First-principles data

Compound, Space group, Theory, Atomic volume [A^3/atom]
CaMo6S8, R-3, r²SCAN, 19
Ho2VO8P, I-4m2, r²SCAN, 12